Calculated properties

AcH2 (Fm-3m); LDA+SOC; volume: 16 A^3/atom
BiInSe₃, isolated sheet, +0.75% biaxial strain in its plane; MACE-MPA-0 (machine-learned potential); strain energy: 0.874 meV atom⁻¹; average in-plane stress (tensile positive): 0.640 N/m
CsCl-type HgMn (Pm3̄m); DFT-PBE; density of states within about 0.4 eV of the Fermi energy: 0.596 states/eV per atom; maximum local spin moment: 3.671 μ_B [observed: ordered moment 3.7 μB (powder, for Mn, neutron diffraction)]
Li₂TaNbO₆ (C2); DFT-PBE; me*: 1.81 m_0
GeSi₃C₆ (Cm), -2.4% biaxial strain in the (010) plane; DFT-PBE; density of states within about 0.2 eV of the Fermi energy: 0.162 states/eV per atom; strain energy: 9.505 meV atom⁻¹; average in-plane normal stress (+ tensile, − compressive): -6.085 GPa
Al₂AsBi (P4̄m2); DFT-PBE; formation energy: -0.1 eV per atom
Na₂PtC₂ (P3̄m1); DFT-r2SCAN; volume: 18 A^3/atom
Gd₂Ru₂In₃ (Pnma); PBE+U; maximum local spin moment: 6.950 μ_B
WMo3S8 (P-6m2), +0.75% uniaxial strain along [11-20]; PBE+D3(BJ); mean lateral strain ε_lat: -0.139 %
Cs₄InNbBr₁₂ (R3̄m), -0.8% uniaxial strain along [11-20]; DFT-PBE; calculated E_gap: 0.6 eV
Cr₃Ge (Pm3̄n), on the lattice of Cr3Si; DFT-PBE; total magnetic moment per atom: 0.0 μ_B/atom
Al₅InN₆ (P31m), +3% biaxial strain in the (0001) plane; DFT-HSE06; calculated lowest direct bandgap: 3.705 eV